First-principles data

Q: What does PBEsol give for a magnesium-for-cobalt substitution in Heusler AlCo₂Nb (site fraction 1/16)?
A: The density of states within about 0.4 eV of the Fermi level is 0.550 states/eV per atom, the spin polarisation near the Fermi level is -1.73 %, the net spin moment of the cell is 14.73 μB and the largest spin moment on one atom is 1.081 μB.

Q: What does r²SCAN+rVV10 give for Ru substituting for Fe in cubic perovskite SrFeO3 in Pm-3m (1 in 7)?
A: The density of states within about 0.4 eV of the Fermi level is 0.172 states/eV per atom, the spin polarisation near the Fermi level is 5.32 %, the net spin moment of the cell is 26.89 μB and the largest spin moment on one atom is 3.345 μB.

Q: What does HSE06 give for AlB2-type ScB2 in P6/mmm?
A: The density of states within about 0.4 eV of the Fermi level is 0.225 states/eV per atom.

Q: What does HSE06 give for Zr substituting for Sc in Sc2CuAl in P4/mmm (6.25% Zr)?
A: The density of states within about 0.4 eV of the Fermi level is 0.493 states/eV per atom.

Task: estimate the HSE06 result for a neutral lanthanum antisite on the zirconium site in Ir₂Zr₂La in I4/mmm (25-atom supercell).
Answer: density of states within about 0.4 eV of the Fermi level 0.640 states/eV per atom

Q: What does HSE12s give for Ag₂SbTe₂Se in Cm?
A: The density of states within about 0.4 eV of the Fermi level is 0.554 states/eV per atom.

Task: estimate the rMS-RPBEl result for an antimony-for-nickel substitution in Ni₂B (dinickel boride) in I4/mcm (site fraction 1/16).
Answer: density of states within about 0.4 eV of the Fermi level 0.497 states/eV per atom

Q: What does r²SCAN give for Ru₉Sc₁₈Mg₂₆Ca in P4/mmm?
A: The density of states within about 0.4 eV of the Fermi level is 0.423 states/eV per atom.